Computed values

DFT-PBEsol predicts that NbW3 intermetallic (No. 71) has a B_0 of 287 GPa.